Q: What does r2SCAN give for HfTi2Al2 (space group #127)?
A: The bulk modulus is 113 GPa.